Calculated properties

AgF6PdPt (space group P42nm, #102) by DFT-r2SCAN → field gradient Vzz (Ag) 2.34 ×10²¹ V/m², field gradient's asymmetry (Ag) 0.35
AgCl5Cs2Pd (space group P4/mmm, #123) by r2SCAN+rVV10 → field gradient Vzz (Cs) 4.22 ×10²¹ V/m², field gradient's asymmetry (Cs) 0.24, quadrupole coupling size (Cs) 0.350 MHz, highest NQR line (Cs) 0.074 MHz, field gradient Vzz (Ag) -9.52 ×10²¹ V/m², field gradient's asymmetry (Ag) 0.00
BaBiFMn (space group P4/nmm, #129) by r2SCAN+rVV10 → field gradient Vzz (Ba) 4.39 ×10²¹ V/m², field gradient's asymmetry (Ba) 0.00, quadrupole coupling size (Ba) 25.1 MHz, highest NQR line (Ba) 12.5 MHz, field gradient Vzz (Mn) 0.76 ×10²¹ V/m², field gradient's asymmetry (Mn) 0.00
Co2Ir3Rh (space group R-3m, #166) by DFT-r2SCAN → field gradient Vzz (Rh) -1.81 ×10²¹ V/m², field gradient's asymmetry (Rh) 0.00
Cl3NdO12 (space group P63/m, #176) by DFT-r2SCAN → field gradient Vzz (Cl) -3.11 ×10²¹ V/m², field gradient's asymmetry (Cl) 0.02, quadrupole coupling size (Cl) 6.14 MHz, highest NQR line (Cl) 3.07 MHz
TaNb4Cu4Si4 (space group I4/m) by DFT-r2SCAN → field gradient Vzz (Ta) 6.07 ×10²¹ V/m², field gradient's asymmetry (Ta) 0.00, quadrupole coupling size (Ta) 465 MHz, highest NQR line (Ta) 99.7 MHz, field gradient Vzz (Nb) -4.19 ×10²¹ V/m², field gradient's asymmetry (Nb) 0.34
C11H8FeN4O7 (space group P-1, #2) by r2SCAN+rVV10 → field gradient Vzz (Fe) 13.8 ×10²¹ V/m², field gradient's asymmetry (Fe) 0.06
Au5MgZr4 (space group P4/mmm, #123) by DFT-r2SCAN → field gradient Vzz (Mg) 0.34 ×10²¹ V/m², field gradient's asymmetry (Mg) 0.00, quadrupole coupling size (Mg) 1.64 MHz, highest NQR line (Mg) 0.492 MHz
AuSb2Zr6 (space group P-62m, #189) by DFT-r2SCAN → field gradient Vzz (Sb) 3.92 ×10²¹ V/m², field gradient's asymmetry (Sb) 0.00, quadrupole coupling size (Sb) 51.4 MHz, highest NQR line (Sb) 15.4 MHz
BLa2Pd4Rh2 (space group P4/mmm, #123) by DFT-r2SCAN → field gradient Vzz (B) 0.30 ×10²¹ V/m², field gradient's asymmetry (B) 0.00, quadrupole coupling size (B) 0.294 MHz, highest NQR line (B) 0.147 MHz
C2NV6 (space group P-3m1, #164) by DFT-r2SCAN → field gradient Vzz (C) 0.22 ×10²¹ V/m², field gradient's asymmetry (C) 0.24
CeCdAsN (space group P4/nmm) by DFT-r2SCAN → field gradient Vzz (N) 0.58 ×10²¹ V/m², field gradient's asymmetry (N) 0.00, quadrupole coupling size (N) 0.286 MHz, highest NQR line (N) 0.214 MHz
HKO7S2 (space group P21/c, #14) by DFT-r2SCAN → field gradient Vzz (K) -1.29 ×10²¹ V/m², field gradient's asymmetry (K) 0.13, quadrupole coupling size (K) 1.88 MHz, highest NQR line (K) 0.943 MHz, field gradient Vzz (H) 2.19 ×10²¹ V/m², field gradient's asymmetry (H) 0.18
CuSbYb (space group P63/mmc, #194) by DFT-r2SCAN → field gradient Vzz (Cu) 5.52 ×10²¹ V/m², field gradient's asymmetry (Cu) 0.00, quadrupole coupling size (Cu) 29.4 MHz, highest NQR line (Cu) 14.7 MHz, field gradient Vzz (Sb) -7.32 ×10²¹ V/m², field gradient's asymmetry (Sb) 0.00
Ca4SbSn (space group P4/mmm, #123) by DFT-r2SCAN → field gradient Vzz (Ca) -0.94 ×10²¹ V/m², field gradient's asymmetry (Ca) 0.72, quadrupole coupling size (Ca) 0.923 MHz, highest NQR line (Ca) 0.187 MHz, field gradient Vzz (Sn) 1.72 ×10²¹ V/m², field gradient's asymmetry (Sn) 0.00
Mg3Ni2Ir3B (space group P-62m) by DFT-r2SCAN → field gradient Vzz (Mg) 0.14 ×10²¹ V/m², field gradient's asymmetry (Mg) 0.98, quadrupole coupling size (Mg) 0.655 MHz, highest NQR line (Mg) 0.174 MHz, field gradient Vzz (Ni) -1.68 ×10²¹ V/m², field gradient's asymmetry (Ni) 0.00